According to HSE06, wolframite-type scandium tantalate [#13] has a calculated minimum direct band gap of 5.779 eV.
According to rSCAN, sodium hexafluorostannate [#162] has a calculated minimum direct band gap of 6.263 eV.